Within PBEsol, a neutral native Sr interstitial in trigonal NaSrLaBr6 in P3 (27 atoms per supercell) (remark: doubtful) is found to have a total spin moment per cell of 0.249 μB and a maximum local spin moment of 0.136 μB.
tetragonal BaSr3Pd in I4mm was studied in HSE06, where its average DOS within approximately ±0.4 eV of the Fermi level equals 0.640 states/eV per atom.
Mo substituting for Ru (next to 4 Al and 4 Ti) in Ti2Ru3IrAl2 in P4/mmm (1 in 12) was studied in r2SCAN+rVV10, where its substitution energy equals 2.37 eV.
The (010) facet of monoclinic ZnGePAs in Cc (15.7 Å thick film) was studied in OFR2, where its electron affinity χ equals 4.45 eV.